Calculated properties

Calculations on tetragonal Mg2CdGeO4 (space group P4mm) with DFT (LDA) (remark: doubtful: it includes the strain energy of another functional's geometry) yield a ΔEf of -1.6 eV atom⁻¹. With DFT (PBEsol), we obtain for orthorhombic W3Ti5Si6Ge2 (space group Pmm2) a ΔEf of -0.4 eV atom⁻¹. With rVV10, we obtain for monoclinic Mo4S5Se3 (space group Pm) (Pm chemical order, 55% hetero-pairs) (remark: doubtful: it includes the strain energy of another functional's geometry) a ΔEf of -0.8 eV atom⁻¹. With optB88-vdW, we obtain for TaNbC (space group P3m1) (remark: doubtful: it includes the strain energy of another functional's geometry) a ΔEf of -0.6 eV atom⁻¹.